First-principles data

compound & symmetry & method & result \\
\hline
W-Ru-Ir compound WRuIr$_{2}$ & Ama2 & r²SCAN & CIELAB lightness L* 82; a* (CIELAB colour) -1; yellowness (b*) -2; CIELAB chroma 2 \\
Ba-Ag-Sn compound Ba$_{2}$AgSn & P2$_{1}$/m & r²SCAN & calculated bandgap energy 0.00 eV \\
calcium copper tungsten oxide CaCuW$_{2}$O$_{8}$ & P$\bar{1}$ & r²SCAN & band gap pressure coefficient 6.9 meV/GPa; calculated volume deformation potential of the band gap a$_{V}$ -0.47 eV; calculated a$_{V}$ (lowest direct gap) -0.41 eV; normalized volume derivative of the magnetic moment, (V/M)(dM/dV) 0.02; bulk modulus (K) 68.1 GPa \\
MnKAsCl$_{6}$ & P312 & HSE06 & calculated smallest direct band-gap energy E$_{g}$,dir 4.40 eV \\
C$_{10}$H$_{8}$N$_{2}$O$_{4}$S & P$\bar{1}$ & r2SCAN+rVV10 & V$_{zz}$(S) 16.2 ×10²¹ V/m²; η$_{Q}$(S) 0.46; S NQCC (absolute value) 27.2 MHz; highest nuclear quadrupole resonance frequency of sulfur 14.1 MHz \\
In$_{2}$Ti$_{4}$CN & P$\bar{3}$m1 & r²SCAN & Ti 3d orbital occupancy per atom 2.8; E$_{F}$-referenced center of mass of the occupied Ti 3d partial DOS -2.44 eV; In 5s orbital occupancy per atom 1.2; E$_{F}$-referenced center of mass of the occupied In 5s partial DOS -5.77 eV; In 5p orbital occupancy per atom 2.3; E$_{F}$-referenced center of mass of the occupied In 5p partial DOS -3.09 eV \\
C$_{10}$H$_{20}$I$_{8}$S$_{4}$ & P$\bar{1}$ & r2SCAN+rVV10 & average Bader volume of C 8.8 Å^3; average Bader volume of H 6.3 Å^3; average Bader volume of S 22.0 Å^3; average Bader volume of I 46.4 Å^3 \\
hexagonal perovskite Nb$_{6}$CoBa$_{8}$O$_{24}$ & - & r2SCAN+U & effective mass of holes in the a–b plane 4.6 m₀ \\
barium ditelluride & C2/m & r2SCAN+rVV10 & valence band DOS mass 0.51 m₀; hole effective density of states (Nv) at 300 K 9.2e+18 cm^-3; splitting of the top two valence bands 1.61 eV \\
lithium nickel tantalum oxide Li$_{4}$NiTaO$_{6}$ & C2 & HSE06 & maximum absolute site-projected moment within Ni spheres 0.88 Bohr magnetons \\
Sr-Ca-Pd-Zn compound SrCaPdZn & R3m & r2SCAN+rVV10 & Ca NQCC (absolute value) 0.227 MHz; highest nuclear quadrupole resonance frequency of calcium 0.049 MHz; V$_{zz}$(Pd) 5.25 ×10²¹ V/m²; η$_{Q}$(Pd) 0.00; Pd NQCC (absolute value) 83.8 MHz; highest nuclear quadrupole resonance frequency of palladium 25.1 MHz \\
sodium vanadium oxide NaV$_{2}$O$_{4}$ & C2/c & r2SCAN+U & elastic constant C$_{11}$ 105 GPa; elastic constant C$_{12}$ 26.6 GPa; elastic constant C$_{13}$ 42.3 GPa; elastic constant C$_{22}$ 251 GPa; elastic constant C$_{23}$ 83.8 GPa; elastic constant C$_{33}$ 260 GPa \\
actinium cobalt carbide AcCoC$_{2}$ & Amm2 & r²SCAN & worst-axis resistivity scaling figure of merit ρ$_{0}$ × λ 59.0 ×10⁻¹⁶ Ω m² \\
Y-Sc compound YSc$_{2}$ & Cm & r²SCAN & saturation magnetisation μ_0M_s 0.28 T; DOS spin polarization at E$_{F}$ -9 % \\
La-Cu compound LaCu$_{4}$ & I$\bar{4}$m2 & r²SCAN & plasma energy ħω_p 1.84 eV; root mean square (RMS) electron velocity on the Fermi surface 2.29 ×10⁵ m/s; bulk resistivity × electron mean free path 35.7 ×10⁻¹⁶ Ω m²; lowest Drude plasma frequency 1.82 eV; largest principal plasma frequency 1.88 eV; resistivity × MFP along the best axis 32.9 ×10⁻¹⁶ Ω m² \\
magnesium mercury cadmium sulfide Mg$_{2}$HgCdS$_{4}$ & I$\bar{4}$2m & r²SCAN & bulk modulus 59 GPa \\
Na₂TlCO₇P & P2₁/m & r²SCAN & Tl 6s orbital occupancy per atom 0.8; VBM-referenced center of mass of the occupied Tl 6s partial DOS -6.51 eV; Tl 6p orbital occupancy per atom 0.7; VBM-referenced center of mass of the occupied Tl 6p partial DOS -4.76 eV; C 2p orbital occupancy per atom 1.4; VBM-referenced center of mass of the occupied C 2p partial DOS -5.62 eV \\
Ru-Al compound RuAl$_{3}$ & P4$_{2}$/mnm & r²SCAN & shortest Ru–Al bond length 2.44 Å \\
rubidium uranium zirconium selenide Rb$_{2}$U$_{2}$ZrSe$_{6}$ & C2/m & r2SCAN+rVV10 & Rb 4p orbital occupancy per atom 6.0; E$_{F}$-referenced center of mass of the occupied Rb 4p partial DOS -12.30 eV; U 6d orbital occupancy per atom 2.1; U 5f orbital occupancy per atom 3.1; E$_{F}$-referenced center of mass of the occupied U 5f partial DOS -0.68 eV; Zr 4d orbital occupancy per atom 2.6 \\
C$_{17}$H$_{16}$O$_{3}$S & P$\bar{1}$ & r2SCAN + SOC & r2SCAN band gap with spin-orbit coupling 3.18 eV \\
Sr$_{2}$H$_{3}$Br & P$\bar{3}$m1 & r²SCAN & splitting of the top two valence bands 2.63 eV \\
Ba-Ir-Zn-Ga compound BaIrZnGa$_{2}$ & P4/mmm & r²SCAN & Ba-5d N(E$_{F}$) per eV per Ba atom 1.39; Ir-5d N(E$_{F}$) per eV per Ir atom 0.66; Zn-3d N(E$_{F}$) per eV per Zn atom 0.010; Ga-4s N(E$_{F}$) per eV per Ga atom 0.019; Ga-4p N(E$_{F}$) per eV per Ga atom 0.36 \\
V-W-Mo compound V$_{3}$WMo$_{3}$ & P2$_{1}$/m & r²SCAN & G 87.9 GPa; modulus of elasticity in tension 236 GPa; Poisson's ratio 0.34; ρ 10.2 g/cm³; bulk modulus (K) 247 GPa; universal anisotropy index A^U 0.61 \\
Pb2Zr3S8 & C2/m & r2SCAN+rVV10 & G 18.7 GPa; modulus of elasticity in tension 50.6 GPa; Poisson's ratio 0.35; ρ 4.79 g/cm³; bulk modulus (K) 56.7 GPa; universal anisotropy index A^U 2.3 \\
ordered In$_{0.5}$Al$_{0.5}$Cl$_{3}$ & C2 & r2SCAN+rVV10 shifted to the HSE06 gap & RI (λ = 589 nm, ⊥ ab plane) 1.80; RI at 589 nm (along a) 1.85; RI at 589 nm (along b) 1.85 \\
Sr2FeAs2O6 & C2/m & r2SCAN+U & net magnetization 0.36 μB per atom \\
Cu$_{3}$TeS & P2$_{1}$/m & r2SCAN+rVV10 & N(E$_{F}$) 0.55 per eV per atom \\
Y-Sc-Ru compound YScRu$_{4}$ & F$\bar{4}$3m & r²SCAN & ε′(633 nm) -28; absorptive part ε$_{2}$ of the complex permittivity for 633 nm light 53 \\
double perovskite WCdBa$_{2}$O$_{6}$ & Fm$\bar{3}$m & r²SCAN & ΔE$_{f}$ -2.64 eV per atom \\
Be$_{2}$Ge$_{2}$AsP$_{3}$ & C2 & r²SCAN & VBM-referenced center of mass of the occupied As 4p partial DOS -3.10 eV; P 3p orbital occupancy per atom 3.6; VBM-referenced center of mass of the occupied P 3p partial DOS -3.41 eV \\
radium tin bromide RaSn$_{3}$Br$_{8}$ & R$\bar{3}$m & r2SCAN+rVV10 & conduction-band density-of-states effective mass 0.93 m₀; effective density of states in the conduction band at 300 K 2.2e+19 cm^-3; ΔE to next CB 0.57 eV; hole effective mass m$_{h}$* 1.6 m₀; valence band DOS mass 3.9 m₀; hole effective density of states (Nv) at 300 K 1.9e+20 cm^-3 \\
C$_{6}$H$_{34}$B$_{20}$N$_{2}$O$_{2}$ & P$\bar{1}$ & r2SCAN+rVV10 & C 2p orbital occupancy per atom 2.8; VBM-referenced center of mass of the occupied C 2p partial DOS -4.73 eV; H 1s orbital occupancy per atom 0.7; VBM-referenced center of mass of the occupied H 1s partial DOS -4.12 eV; B 2p orbital occupancy per atom 2.3; VBM-referenced center of mass of the occupied B 2p partial DOS -3.16 eV \\